{"compound": "GeV2C2Sn", "space_group": "P3m1", "method": "TPSS", "remark": "doubtful: the cells may be in different spin or electronic states, so their differences needn't come from the stated change", "magnetic moment [μB per atom]": 0.23}
{"compound": "cubic ScGd3C", "space_group": "Pm-3m", "system": "on the lattice of Gd3ScO", "method": "optB86b-vdW+U", "remark": "doubtful", "magnetic moment [μB per atom]": 4.60}
{"compound": "orthorhombic Ag3MnCa2Ge4", "space_group": "C222", "method": "hybrid DFT (HSE06)", "magnetic moment [μB per atom]": 0.43}
{"compound": "Cr2FeAl", "space_group": "Pmmm", "system": "+2.4% biaxial strain in the (001) plane, other dimensions held", "method": "DFT (r2SCAN)", "magnetic moment [μB per atom]": 0.40}
{"compound": "monoclinic Fe9Ge", "space_group": "C2/m", "system": "at 10 GPa", "method": "HISS", "magnetic moment [μB per atom]": 2.43}
{"compound": "orthorhombic Pt2Fe", "space_group": "Immm", "method": "DFT (r2SCAN)", "magnetic moment [μB per atom]": 1.30}
{"compound": "rhombohedral ScSbNi2O6", "space_group": "R3", "system": "-1.5% biaxial strain in the (11-20) plane, other dimensions held", "method": "r²SCAN+rVV10", "remark": "not the ground state", "magnetic moment [μB per atom]": 0.40}
{"compound": "ZrV3Ru4", "space_group": "P4/mmm", "method": "DFT (PBEsol)", "magnetic moment [μB per atom]": 0.23}